DFT results

Compound, Space group, Theory, Remark, Formation energy [eV atom⁻¹]
Ca2ScTaO6, No. 87, BEEF-vdW, -, -3.25
B3AlP2Sb2, No. 156, MACE-MPA-0 (machine-learned potential), -, 0.11
TaPd, No. 129, r²SCAN+SOC, -, -0.38
Zr2Ru3PdSi3, No. 38, WC, doubtful: it includes the strain energy of another functional's geometry, -0.80
VZnSe2, No. 115, vdW-DF-C09, doubtful: it includes the strain energy of another functional's geometry, -0.26
Ti3Mo2Si2C7, No. 160, DFT-r2SCAN, -, -0.06
CaMg2P2, P-3m1, WC, doubtful: it includes the strain energy of another functional's geometry, -1.00
In2AlGaN3Sb, Pm, SOGGA11, -, 0.05